First-principles data

hydroxyl-covered monoclinic HfO2(001) with a bridging OH density of 7.6 × 10¹⁴ cm⁻², surface Hf atom (bonded to 6 O, and to F of the adsorbate; 1.2 Å below the adsorbate-free surface's top heavy atom) beside intact adsorbed SiF4, coverage 0.95 per nm² by r2SCAN ΔSCF on r2SCAN+rVV10 geometries (remark: its lab check passed, but had no case like this; less sure for a transition metal in a compound) -> Hf 4f7/2 core-level shift with respect to the substrate line 0.37 eV, initial-state component of the Hf 4f7/2 binding energy shift with respect to the substrate line 0.10 eV, relaxation contribution to the Hf 4f7/2 chemical shift with respect to the substrate peak 0.27 eV
Cl diffusion in fcc Rh (bulk) by r2SCAN meta-GGA (remark: this method missed its lab check) -> vacancy-mediated migration barrier of substitutional Cl on Rh sites, as an Cl–vacancy pair 2.29 eV, migration barrier of the Cl interstitial or interstitialcy 1.36 eV
monoclinic Ga1 In1 O4 Zn1 (space group P2/m, no. 10), Li replacing Zn complexed with Zn on the Ga site (Li(Zn)–Zn(Ga)), Ga and Zn ordered in rows, charge +1, spin 3/2, about C1 symmetry, nucleus: Zn with 5 O at 1.94 to 2.20 Å, part of the defect, 5.18 Å from the atom with the most spin by r2SCAN on HSE06 geometries -> Voronoi atomic spin population ρ 0.016 electrons
In2O3 with an amorphous structure, O atom (bonded to 4 In; 3.10 Å from the defect) at an O vacancy holding one H (charge +1; as H on metal; the missing O was bonded to 4 In; nearest metals In at 2.0 Å, In at 2.1 Å, In at 2.2 Å, In at 2.9 Å and In at 3.5 Å) by r2SCAN meta-GGA (remark: such values missed their lab check; a learned potential made the glass) -> oxygen-17 quadrupolar coupling C_Q 3.07 MHz, electric-field-gradient (EFG) asymmetry η 0.51
cubic Al1 Ru1 (space group Pm-3m, no. 221), Ga replacing Ru (Ga(Ru)), rich limits set by the pure elements or spontaneous vacancies, ignoring other compounds by RPBE on r2SCAN geometries (remark: not checked against measurements) -> dissolution energy of Ga from bulk Ga (Ru-rich) 0.48 eV, dissolution energy of Ga from bulk Ga (Al-rich) -0.79 eV
SiH2I2* → SiHI2* + H* step on NiSi(111) with Ni/Si termination and a dmap precoverage of 1.9 nm⁻², 1.54 nm² cell, dmap: 1-dimethylamino-2-propoxide by harmonic transition-state theory on optB88-vdW//rev-vdW-DF2 (remark: the same calculation in rev-vdW-DF2 missed its lab check on clean surfaces' barriers; the layer rearranges into a lower form than its reference; the layer has a lower arrangement that the search missed) -> log10 of the site-normalized backward rate constant in s⁻¹ at unit coverages, 300 °C 2.7
wurtzite GaN (space group P63mc, no. 186), Zn replacing Ga complexed with Zn replacing Ga (Zn(Ga)–Zn(Ga)), charge -1, spin 1/2, about Cs symmetry, nucleus: Ga with 4 N at 1.92 to 1.96 Å, 3.69 Å from the atom with the most spin, mean of 2 alike by r2SCAN on HSE06 geometries (remark: the isotropic part lacks core polarization; in a test radical the isotropic part was over 25% off the all-electron value) -> ⁶⁹Ga isotropic hyperfine coupling -23.4 MHz, dipolar hyperfine coupling T(⁶⁹Ga) (A∥ = A_iso + 2T) 0.49 MHz
vacancy-compensated, anion-doped Pca2₁ HfO2 with C on 3.12% of anion sites and 3.12% of O sites empty, stress-free, Hf32C2O60 cell, single domain, axis 1 the long one and 3 along the polarization as counted from fluorite by r2SCAN+rVV10 (remark: not checked against measurements) -> e33 -1.28 C m⁻², e31 -1.35 C m⁻², e32 -1.16 C m⁻², e15 -0.04 C m⁻², e24 0.69 C m⁻²
hydroxylated anatase TiO2 (001) facet with 4.7 singly coordinated OH groups per nm², N atom (in C6H16N, which has no bond to the surface; bonded to H and 3 C; donating an H bond to O) of reacted NEt3 (turned into C6H16N (with H from the slab, with no bond to the surface)), coverage 0.78 per nm² by PBEsol ΔSCF on r2SCAN+rVV10 geometries (remark: the real surface's full reconstruction is left out; other products may be lower) -> EB(N 1s) (adsorbate-free surface E_vac = 0, calibrated to one experimental line) 407.26 eV
CaTiO3 (perovskite, 8 f.u. cell, 6 Pb in place of Ca), one quasi-random cell, stress-free, space group Pmm2, pseudocubic axes a ≤ b ≤ c by r2SCAN+rVV10 (remark: not checked against measurements; functionals give different forms of the perovskite cell; includes local shifts around the defects) -> mean polar off-centring of titanium along the a axis 0.000 Å, average polar displacement of Ti along b 0.000 Å, mean polar off-centring of titanium along the c axis 0.388 Å
cubic Al1 Co1 (space group Pm-3m, no. 221), in tension along [100], other stresses relaxed by r2SCAN meta-GGA (remark: run without spin, though a magnetic state lies lower at the highest stress) -> spacing of the Co-Co neighbours stretched most by the load at 12.5% strain in tension 3.172 Å, spacing of the Co-Co neighbours stretched most by the load at 15% strain in tension 3.243 Å, spacing of the Co-Co neighbours stretched most by the load at 17.5% strain in tension 3.313 Å, spacing of the Co-Co neighbours stretched most by the load at 20% strain in tension 3.384 Å, spacing of the Co-Co neighbours stretched most by the load at 22.5% strain in tension 3.454 Å, spacing of the Co-Co neighbours stretched most by the load at 25% strain in tension 3.525 Å
non-crystalline In-Ga oxide of metal composition In:Ga = 1:1, O atom (of a hydroxyl; neighbours In at 2.17 Å (which has 6 O), In at 2.40 Å (5 O), In at 2.47 Å (6 O); H at 0.972 Å; 0.97 Å from the defect) at an O vacancy holding two H (charge +2; as one H on metal and a hydroxyl; the missing O was bonded to 2 In and 1 Ga; nearest metals Ga at 1.8 Å, In at 2.3 Å, In at 2.9 Å, In at 3.7 Å and Ga at 3.7 Å) by r2SCAN meta-GGA (remark: not checked against measurements; a learned potential made the glass; without the cell's charged background, about 0.2 eV higher per unit of positive charge; with the core hole its sign may differ) -> initial-state oxygen 1s core-electron binding energy minus its mean value in the film without defects 0.65 eV, change in the atom's initial-state O 1s binding energy on introducing the defect 0.94 eV
gaseous [IrCl(cod)]2, cod: 1,5-cyclooctadiene by PBE0-D3(BJ) -> dipole moment 2.79 D, theoretical HOMO/LUMO gap, ΔEH-L 4.30 eV
gas-phase ion-pair formation e⁻ + Ru(NMe2)3 → Ru(NMe2)2⁻ + NMe2⁺ (rearranged) + e⁻ by B2GP-PLYP-D3(BJ)//ωB97X-D3(BJ) (remark: not checked against measurements; a ground state's spin is unsure) -> Eth (thermochemical, 0 K) 8.07 eV
reaction Ni(dmap)2(g) + Si2H6(g) → Ni(s) + 2 SiH3OCH(CH2N(CH3)2)(CH3)(g), dmap: 1-dimethylamino-2-propoxide by r2SCAN+rVV10//rev-vdW-DF2 (remark: this method missed its lab check, putting depositions too far uphill) -> electronic energy change of the reaction, ΔE -2.22 eV, Gibbs reaction energy at 200 °C, all gases at 1 bar each -2.38 eV, Gibbs reaction energy at 300 °C, all gases at 1 bar each -2.42 eV, Gibbs reaction energy at 400 °C, all gases at 1 bar each -2.46 eV
amorphous InGaZnO_x (In/Ga/Zn molar ratio 2/3/1), O atom (of a hydroxyl; neighbours In at 2.11 Å (which has 5 O), In at 2.46 Å (6 O), In at 2.51 Å (5 O); H at 0.977 Å; 0.98 Å from the defect) at interstitial H (charge -1; as a hydroxyl; nearest metals In at 2.6 Å, Ga at 2.8 Å, In at 2.9 Å, Ga at 3.0 Å and In at 3.1 Å) by r2SCAN meta-GGA (remark: not checked against measurements; a learned potential made the glass; metals trap two of the electrons, and in HSE06 such forms are almost never as stable as charge +1; includes a lasting rearrangement of the glass; without the cell's charged background, about 0.2 eV higher per unit of positive charge; with the core hole its sign may differ) -> initial-state oxygen 1s core-electron binding energy minus its mean value in the film without defects 0.78 eV, change in the atom's initial-state O 1s binding energy on introducing the defect 0.89 eV
amorphous InGaZnO_x (In/Ga/Zn molar ratio 3/1/1), Zn atom (neighbours O at 1.89, 1.95 and 1.99 Å; H at 1.76 Å; nearest metal Zn at 2.77 Å; 1.76 Å from the defect) at an O vacancy with one H 3.6 Å away (charge -1; as H on metal; the missing O was bonded to 2 In and 1 Zn; the metals nearest to the vacant site are In at 1.6 Å, In at 2.1 Å, In at 2.2 Å, Zn at 2.6 Å and Zn at 3.1 Å) by r2SCAN meta-GGA (remark: not checked against measurements; a learned potential made the glass; it may ionize in a larger cell; metals trap two of the electrons, and in HSE06 such forms are almost never as stable as charge +1; without the cell's charged background, about 0.2 eV higher per unit of positive charge; with the core hole its sign may differ) -> initial-state zinc 1s core-electron binding energy minus its mean value in the film without defects 1.11 eV, change in the atom's initial-state Zn 1s binding energy on introducing the defect 0.94 eV
cubic B1 N1 (space group F-43m, no. 216), B PKA, bonded to 4 N, 184-atom cell at 0 K, kicked about 3° off [110], 38° from pointing at a bonded neighbour, on a line that passes 0.1 Å from the B atom 2.5 Å ahead by r2SCAN molecular dynamics (remark: not checked against measurements; the damage lies in a narrow window, as a stronger kick left none; from the kinematics of one head-on collision with a free atom) -> minimum hydrogen ion kinetic energy to reach the recoil threshold for any stable defect 83.3 eV, minimum helium ion kinetic energy to reach the recoil threshold for any stable defect 33.0 eV, minimum boron ion kinetic energy to reach the recoil threshold for any stable defect 26.0 eV, minimum fluorine ion kinetic energy to reach the recoil threshold for any stable defect 28.1 eV, minimum argon ion kinetic energy to reach the recoil threshold for any stable defect 38.8 eV, minimum arsenic ion kinetic energy to reach the recoil threshold for any stable defect 59.0 eV
ordered Hf0.5Zr0.5O2 (space group Pc, no. 7), Ga replacing Hf complexed with a vacant O site (Ga(Hf)–Va(O)), on the O site with 2 Hf + 1 Zr neighbours at a mean 2.11 Å, net spin 1 μB at charge +2 and 0 μB at charge +1 by r2SCAN meta-GGA (remark: one charge would lose its carrier to a band; the host itself traps this carrier about as well; this method missed its lab check) -> ε(+2/+1) − Ev -0.15 eV, Ec − ε(+2/+1) 4.62 eV
AbA BcB-stacked Janus bilayer MoSSe (S-Mo-Se/Se-Mo-S), under a vertical pressure of 8 GPa, sites lettered from the bottom, anions in capitals by rev-vdW-DF2 (remark: not checked against measurements; sensitive to the choice of valence shells) -> vdW gap d_vdW (atomic plane to atomic plane) 2.692 Å
S adsorbed on Cu(100), 1.7 S atoms/nm², most stable site by rev-vdW-DF2 -> vertical position of S above the clean surface's outermost atoms 1.42 Å, S–Cu nearest-neighbour distance 2.28 Å, q_Bader(S) -0.59 e
Si-site C complexed with H in the vicinity of the interface between SiO2 and basal-plane 4H-SiC, 6.4 Å into the 4H-SiC from interface 2, the C face, (000-1), of 4H-SiC against SiO2 by HSE06 hybrid DFT (remark: one site in one model; the passivant doesn't stay bonded at the defect; this method missed its lab check) -> isotropic C-13 hyperfine parameter of the atom with the largest spin population, charge 0 103.9 MHz
amorphous HfO2 on amorphous Al2O3, Al atom (bonded to 5 O at 1.76 to 1.95 Å; 2.2 Å from the defect's centre; 0.9 Å into the amorphous Al2O3 from the interface) at an O vacancy with added H (charge +3; 1.2 Å into the amorphous HfO2 from the interface) in a stack by HSE06 ΔSCF (remark: atoms' shifts narrowly missed their lab check; one small model of the interface; includes a wider rearrangement of the stack; atoms move off their sites; the passivant doesn't stay bonded at the defect; the frozen core made Al's shifts 12% off in test molecules) -> core-level shift (CLS) of Al 2p from its mean binding energy inside the pristine (defect-free) amorphous Al2O3 0.46 eV
transition structure for formation of W(CH3)F5 and Ga(CH3)2F via gas-phase ligand exchange of WF6 with Ga(CH3)3, singlet path by ωB97X-V -> forming Ga–F bond length 2.15 Å, MBO of the forming Ga–F bond 0.18
hexagonal N1 Ta1 (space group P-6m2, no. 187), freestanding (11-20) thin film (t = 2.94 nm), 20 atomic layers, 300 K, current along [1-100] by PBEsol on rescaled r2SCAN geometries (remark: not checked against measurements) -> G_ball/W 3.98 G₀/nm, ballistic conductance per unit area 0.105 ×10¹⁵ S/m², ballistic conductance per unit area normalised by its bulk value 2.27, conductivity relative to bulk at the same constant relaxation time 1.41, relative contribution of the majority spin channel to the total ballistic conductance 66 %
zinc-blende GaP, Ba replacing Ga (Ba(Ga)) by DD-RSH-CAM (remark: this method missed its lab check) -> ε(0/-1) − Ev 1.15 eV, Ec − ε(0/-1) 1.17 eV
transition state for the gas-phase protolysis reaction SiBr2(OH)2 + H2O → SiBr(OH)3 + HBr, singlet path by ωB97X-D3(BJ) -> modulus of the imaginary frequency ω‡ 170 cm⁻¹, overall charge on the first reactant's atoms by Hirshfeld (stockholder) partitioning -0.25 e
diamond (C), Al–vacancy pair (Al(C)–Va(C)), net spin 1 μB at charge -2 and 0 μB at charge -3 by r2SCAN meta-GGA (remark: an unsure charge correction; this method missed its lab check) -> ε(-2/-3) − Ev 3.29 eV, Ec − ε(-2/-3) 1.07 eV
sublimation Hf2(C8H14NO2)2(OiPr)6(s) → Hf2(C8H14NO2)2(OiPr)6(g) (C8H14NO2 has SMILES COCCN=C(C)C=C(C)[O-]), molecular crystal, space group P-1, 1 formula unit per primitive cell, hypothetical packing copied from the Zr analogue by r2SCAN+rVV10//rev-vdW-DF2 (remark: the same calculation in rev-vdW-DF2 missed its lab check on differences between like compounds) -> energy of sublimation in the static-lattice approximation 206.1 kJ mol⁻¹, enthalpy of sublimation at 298 K 203.3 kJ mol⁻¹
reaction Ru(cymene)(tmm)* → Ru(cymene)* + tmm* on Ru(0001) precovered with 7.5 CO per nm², 1.59 nm² cell, cymene: p-cymene, tmm: trimethylenemethane by harmonic transition-state theory on optB88-vdW//rev-vdW-DF2 (remark: the same calculation in rev-vdW-DF2 missed its lab check on clean surfaces' barriers; the path may rise further; only an estimate, as no saddle converged; may be too fast, as any rise to the separated fragments isn't counted) -> log10(kf/s⁻¹) at 200 °C 0.6, log10(kf/s⁻¹) at 300 °C 2.6, log10(kf/s⁻¹) at 400 °C 4.0
α-cristobalite SiO2(101) with 4.9 single silanols per nm², C atom (in a molecule with no bond to the surface; bonded to 3 H and C; one of 2 alike) of intact adsorbed HNEt2, coverage 0.61 per nm² by r2SCAN on r2SCAN+rVV10 geometries (remark: at best metastable, as a reacted form is lower) -> atoms-in-molecules (AIM) charge on C in the ground state 0.03 e, Q_Bader of C (final state, incl. core-hole charge) -1.09 e, increase in the adsorbate's Bader electron population with the core hole (an overestimate of the charge transfer) 0.05
layer of B adatoms on the (100) surface of Ir, 1.19 nm² cell by rev-vdW-DF2 (remark: lies above a mixture of thinner and denser layers in rev-vdW-DF2) -> surface work function at 10.1 adsorbates/nm² 5.25 eV, average Bader charge per adsorbate at a coverage of 10.1 nm⁻² 0.31 e